Computed values

According to PBEsol, gallium niobate in #216 (remark: without LO-TO splitting) has a highest phonon wavenumber at q = 0 (without LO–TO splitting) of 1015 cm⁻¹.
According to r²SCAN+D3(BJ), MoNbSe3Te in #156 (-3% biaxial strain in the (0001) plane) (remark: without LO-TO splitting) has a highest phonon wavenumber at q = 0 (without LO–TO splitting) of 322 cm⁻¹.
According to r2SCAN, Zn3Hg3Se4Te2 in #8 (at 0.5 GPa) (remark: without LO-TO splitting) has a highest phonon wavenumber at q = 0 (without LO–TO splitting) of 208 cm⁻¹.
At the optB88-vdW level, IrNbSi in #216 (remark: without LO-TO splitting) shows a highest phonon wavenumber at q = 0 (without LO–TO splitting) of 273 cm⁻¹.
According to SG4, RhVNb2 in #123 (remark: without LO-TO splitting) has a highest phonon wavenumber at q = 0 (without LO–TO splitting) of 275 cm⁻¹.
At the r2SCAN level, CuAl2-type NiTa2 in #140 (-1% biaxial strain in the (100) plane) (remark: without LO-TO splitting) shows a highest phonon wavenumber at q = 0 (without LO–TO splitting) of 359 cm⁻¹.
At the PET-OMAD-S (machine-learned potential) level, HgSnCs2Cl6 in #148 (remark: without LO-TO splitting) shows a highest phonon wavenumber at q = 0 (without LO–TO splitting) of 228 cm⁻¹.
At the PBEsol level, PdLaSi in #187 (remark: without LO-TO splitting) shows a highest phonon wavenumber at q = 0 (without LO–TO splitting) of 309 cm⁻¹.
According to PBEsol, Mg2Na2PAs in #99 (remark: without LO-TO splitting) has a highest phonon wavenumber at q = 0 (without LO–TO splitting) of 337 cm⁻¹.
At the r²SCAN+D3(BJ) level, NbOCl2Br in #12 (at 2 GPa) (remark: without LO-TO splitting) shows a highest phonon wavenumber at q = 0 (without LO–TO splitting) of 417 cm⁻¹.
At the PET-MAD-S 1.6 (machine-learned potential) level, CdCaBaP2 in #36 (remark: without LO-TO splitting) shows a highest phonon wavenumber at q = 0 (without LO–TO splitting) of 272 cm⁻¹.
According to r2SCAN, Ca2Sr2P2S in #139 (remark: without LO-TO splitting) has a highest phonon wavenumber at q = 0 (without LO–TO splitting) of 466 cm⁻¹.